{"formula": "Co₂GeSi", "sg": "C2/m, monoclinic", "case": "(100) surface plane, slab thickness = 17.3 Å", "xc": "GGA-PBEsol", "work function [eV]": 4.53}